* 6H-SiC (P6₃mc): Vashishta (force field) E − E(R3m) -0.58 meV per atom